formula & symmetry & theory & result \\
\hline
C14 Os$_2$Y & P6$_3$/mmc & DFT-r2SCAN & zz component of the Y electric-field-gradient tensor in its principal axis system -0.65 ×10²¹ V/m²; Y quadrupolar asymmetry parameter η$_Q$ 0.00 \\
Ba2GeTe4 & Ama2 & r2SCAN+rVV10 & zz component of the Ge electric-field-gradient tensor in its principal axis system 1.20 ×10²¹ V/m²; Ge quadrupolar asymmetry parameter η$_Q$ 0.99; unsigned quadrupole coupling constant (QCC) of Ge 5.70 MHz; maximum germanium nuclear quadrupole resonance (NQR) frequency 0.870 MHz \\
TiHfAs$_2$ & P$\bar{6}$m2 & DFT-r2SCAN & zz component of the Hf electric-field-gradient tensor in its principal axis system -7.48 ×10²¹ V/m²; Hf quadrupolar asymmetry parameter η$_Q$ 0.00; unsigned quadrupole coupling constant (QCC) of Hf 610 MHz; maximum hafnium nuclear quadrupole resonance (NQR) frequency 131 MHz; zz component of the Ti electric-field-gradient tensor in its principal axis system -1.95 ×10²¹ V/m²; Ti quadrupolar asymmetry parameter η$_Q$ 0.00 \\
ZrCu$_2$Te$_2$S & C2/m & DFT-r2SCAN & zz component of the Zr electric-field-gradient tensor in its principal axis system 4.33 ×10²¹ V/m²; Zr quadrupolar asymmetry parameter η$_Q$ 0.01; unsigned quadrupole coupling constant (QCC) of Zr 18.4 MHz; maximum zirconium nuclear quadrupole resonance (NQR) frequency 5.53 MHz; zz component of the S electric-field-gradient tensor in its principal axis system 4.80 ×10²¹ V/m²; S quadrupolar asymmetry parameter η$_Q$ 0.57 \\
AgAu2GeTe4 & I-42m & r2SCAN+rVV10 & zz component of the Ag electric-field-gradient tensor in its principal axis system 3.50 ×10²¹ V/m²; Ag quadrupolar asymmetry parameter η$_Q$ 0.00; zz component of the Ge electric-field-gradient tensor in its principal axis system 0.22 ×10²¹ V/m²; Ge quadrupolar asymmetry parameter η$_Q$ 0.00; unsigned quadrupole coupling constant (QCC) of Ge 1.03 MHz; maximum germanium nuclear quadrupole resonance (NQR) frequency 0.172 MHz \\
CsAg2NbBr8 & P-1 & r2SCAN+rVV10 & zz component of the Cs electric-field-gradient tensor in its principal axis system -6.99 ×10²¹ V/m²; Cs quadrupolar asymmetry parameter η$_Q$ 0.53; unsigned quadrupole coupling constant (QCC) of Cs 0.579 MHz; maximum cesium nuclear quadrupole resonance (NQR) frequency 0.121 MHz; zz component of the Ag electric-field-gradient tensor in its principal axis system -6.19 ×10²¹ V/m²; Ag quadrupolar asymmetry parameter η$_Q$ 0.92 \\
IrBa$_3$N$_3$ & P6$_3$/m & DFT-r2SCAN & zz component of the Ba electric-field-gradient tensor in its principal axis system 15.0 ×10²¹ V/m²; Ba quadrupolar asymmetry parameter η$_Q$ 0.09; unsigned quadrupole coupling constant (QCC) of Ba 85.8 MHz; maximum barium nuclear quadrupole resonance (NQR) frequency 42.9 MHz; zz component of the N electric-field-gradient tensor in its principal axis system -2.03 ×10²¹ V/m²; N quadrupolar asymmetry parameter η$_Q$ 0.07 \\
Ag$_6$ScLa$_5$ & Immm & DFT-r2SCAN & zz component of the Sc electric-field-gradient tensor in its principal axis system 0.76 ×10²¹ V/m²; Sc quadrupolar asymmetry parameter η$_Q$ 0.56; unsigned quadrupole coupling constant (QCC) of Sc 4.06 MHz; maximum scandium nuclear quadrupole resonance (NQR) frequency 0.841 MHz \\
SnSiP$_3$ & Pnma & DFT-r2SCAN & zz component of the Sn electric-field-gradient tensor in its principal axis system 5.65 ×10²¹ V/m²; Sn quadrupolar asymmetry parameter η$_Q$ 0.57; zz component of the Si electric-field-gradient tensor in its principal axis system 0.74 ×10²¹ V/m²; Si quadrupolar asymmetry parameter η$_Q$ 0.06 \\
RbCO$_2$N$_5$ & Cc & DFT-r2SCAN & zz component of the Rb electric-field-gradient tensor in its principal axis system 1.19 ×10²¹ V/m²; Rb quadrupolar asymmetry parameter η$_Q$ 0.46; unsigned quadrupole coupling constant (QCC) of Rb 3.83 MHz; maximum rubidium nuclear quadrupole resonance (NQR) frequency 1.98 MHz; zz component of the C electric-field-gradient tensor in its principal axis system 1.59 ×10²¹ V/m²; C quadrupolar asymmetry parameter η$_Q$ 0.15 \\
Ir$_5$Rh$_2$Cr & I4/mmm & DFT-r2SCAN & zz component of the Cr electric-field-gradient tensor in its principal axis system -0.87 ×10²¹ V/m²; Cr quadrupolar asymmetry parameter η$_Q$ 0.00; unsigned quadrupole coupling constant (QCC) of Cr 3.14 MHz; maximum chromium nuclear quadrupole resonance (NQR) frequency 1.57 MHz; zz component of the Rh electric-field-gradient tensor in its principal axis system 0.40 ×10²¹ V/m²; Rh quadrupolar asymmetry parameter η$_Q$ 0.00 \\
SnSbAs$_2$ & Cm & r2SCAN+rVV10 & zz component of the Sn electric-field-gradient tensor in its principal axis system -3.32 ×10²¹ V/m²; Sn quadrupolar asymmetry parameter η$_Q$ 0.11; zz component of the Sb electric-field-gradient tensor in its principal axis system -4.10 ×10²¹ V/m²; Sb quadrupolar asymmetry parameter η$_Q$ 0.07; unsigned quadrupole coupling constant (QCC) of Sb 53.8 MHz; maximum antimony nuclear quadrupole resonance (NQR) frequency 16.1 MHz \\
Na2Ni2FeO6 & C2/m & r2SCAN+U & zz component of the Na electric-field-gradient tensor in its principal axis system -1.24 ×10²¹ V/m²; Na quadrupolar asymmetry parameter η$_Q$ 0.05; unsigned quadrupole coupling constant (QCC) of Na 3.11 MHz; maximum sodium nuclear quadrupole resonance (NQR) frequency 1.56 MHz; zz component of the Ni electric-field-gradient tensor in its principal axis system -1.46 ×10²¹ V/m²; Ni quadrupolar asymmetry parameter η$_Q$ 0.93 \\
PbInNpBr6 & P-31c & r2SCAN+U & zz component of the Pb electric-field-gradient tensor in its principal axis system 3.90 ×10²¹ V/m²; Pb quadrupolar asymmetry parameter η$_Q$ 0.00; zz component of the In electric-field-gradient tensor in its principal axis system 0.50 ×10²¹ V/m²; In quadrupolar asymmetry parameter η$_Q$ 0.00; unsigned quadrupole coupling constant (QCC) of In 9.38 MHz; maximum indium nuclear quadrupole resonance (NQR) frequency 1.56 MHz \\
C$_{14}$H$_8$I$_2$N$_4$ & P2$_1$/c & r2SCAN+rVV10 & zz component of the I electric-field-gradient tensor in its principal axis system 136 ×10²¹ V/m²; I quadrupolar asymmetry parameter η$_Q$ 0.03; unsigned quadrupole coupling constant (QCC) of I 2261 MHz; maximum iodine nuclear quadrupole resonance (NQR) frequency 678 MHz \\
FeCaGe$_2$O$_6$ & P2$_1$/c & r2SCAN+U & zz component of the Ca electric-field-gradient tensor in its principal axis system -3.28 ×10²¹ V/m²; Ca quadrupolar asymmetry parameter η$_Q$ 0.19; unsigned quadrupole coupling constant (QCC) of Ca 3.23 MHz; maximum calcium nuclear quadrupole resonance (NQR) frequency 0.690 MHz; zz component of the Fe electric-field-gradient tensor in its principal axis system 16.4 ×10²¹ V/m²; Fe quadrupolar asymmetry parameter η$_Q$ 0.39 \\
PuDySr$_2$O$_6$ & P2$_1$/c & r2SCAN+U & zz component of the Sr electric-field-gradient tensor in its principal axis system -5.30 ×10²¹ V/m²; Sr quadrupolar asymmetry parameter η$_Q$ 0.22; unsigned quadrupole coupling constant (QCC) of Sr 39.1 MHz; maximum strontium nuclear quadrupole resonance (NQR) frequency 6.48 MHz \\
Zn$_2$PtSc$_8$ & C2/m & DFT-r2SCAN & zz component of the Zn electric-field-gradient tensor in its principal axis system -4.56 ×10²¹ V/m²; Zn quadrupolar asymmetry parameter η$_Q$ 0.30; unsigned quadrupole coupling constant (QCC) of Zn 13.4 MHz; maximum zinc nuclear quadrupole resonance (NQR) frequency 3.96 MHz \\
MnHgRbBr$_5$ & C2/c & r2SCAN+U+rVV10 & zz component of the Rb electric-field-gradient tensor in its principal axis system 2.79 ×10²¹ V/m²; Rb quadrupolar asymmetry parameter η$_Q$ 0.59; unsigned quadrupole coupling constant (QCC) of Rb 9.01 MHz; maximum rubidium nuclear quadrupole resonance (NQR) frequency 4.75 MHz; zz component of the Mn electric-field-gradient tensor in its principal axis system -1.25 ×10²¹ V/m²; Mn quadrupolar asymmetry parameter η$_Q$ 0.87 \\
CoTl$_4$Br$_6$ & Cc & r2SCAN+U+rVV10 & zz component of the Co electric-field-gradient tensor in its principal axis system 2.07 ×10²¹ V/m²; Co quadrupolar asymmetry parameter η$_Q$ 0.91; unsigned quadrupole coupling constant (QCC) of Co 21.0 MHz; maximum cobalt nuclear quadrupole resonance (NQR) frequency 4.11 MHz \\
TiAgS$_2$ & P6$_3$/mmc & DFT-r2SCAN & zz component of the Ag electric-field-gradient tensor in its principal axis system -16.7 ×10²¹ V/m²; Ag quadrupolar asymmetry parameter η$_Q$ 0.00; zz component of the Ti electric-field-gradient tensor in its principal axis system -3.12 ×10²¹ V/m²; Ti quadrupolar asymmetry parameter η$_Q$ 0.00; unsigned quadrupole coupling constant (QCC) of Ti 18.6 MHz; maximum titanium nuclear quadrupole resonance (NQR) frequency 3.99 MHz \\
Rb3As & P63/mmc & r2SCAN+rVV10 & zz component of the As electric-field-gradient tensor in its principal axis system 1.96 ×10²¹ V/m²; As quadrupolar asymmetry parameter η$_Q$ 0.00; unsigned quadrupole coupling constant (QCC) of As 14.7 MHz; maximum arsenic nuclear quadrupole resonance (NQR) frequency 7.37 MHz \\
GaZn$_2$La & Amm2 & DFT-r2SCAN & zz component of the Ga electric-field-gradient tensor in its principal axis system -2.68 ×10²¹ V/m²; Ga quadrupolar asymmetry parameter η$_Q$ 0.28; unsigned quadrupole coupling constant (QCC) of Ga 11.1 MHz; maximum gallium nuclear quadrupole resonance (NQR) frequency 5.61 MHz \\
Ga$_2$NbTi$_3$ & P$\bar{3}$m1 & DFT-r2SCAN & zz component of the Nb electric-field-gradient tensor in its principal axis system 3.98 ×10²¹ V/m²; Nb quadrupolar asymmetry parameter η$_Q$ 0.14; unsigned quadrupole coupling constant (QCC) of Nb 30.8 MHz; maximum niobium nuclear quadrupole resonance (NQR) frequency 5.13 MHz; zz component of the Ga electric-field-gradient tensor in its principal axis system 2.05 ×10²¹ V/m²; Ga quadrupolar asymmetry parameter η$_Q$ 0.02 \\